DFT results

crystal & case & method & remark & d_avg of the bonds involved in the stretching mode [Å] \\
\hline
α-cristobalite SiO2(101) with a single-silanol density of 4.9 nm⁻² & band of the O-H stretch of weakly hydrogen-bonded OH bonded to Si (the lower in wavenumber of 2 such; one mode per cell) at the reacting site after the step O-SiMe3* + [AlMe2(OiPr)]2 → O-Al2Me3(OiPr)2* + SiMe4 (earlier: SiMe3(NMe2) binds at O-H and loses NMe2 as HNMe2), 1.6 nm² cell & PBEsol & the product may have lower forms & 0.981 \\
hydroxylated (-111) face of monoclinic-phase HfO2 with singly coordinated OH at 2.3 nm⁻² and bridging OH at 2.3 nm⁻² & band of the Si-C stretch of CH2 bonded to C and Si (one mode per cell) at the reacting site after the step O-H* + Si(nPr)Cl3 → O-Si(nPr)Cl2* + HCl, 1.3 nm² cell & rev-vdW-DF2 & the product may have lower forms & 1.900 \\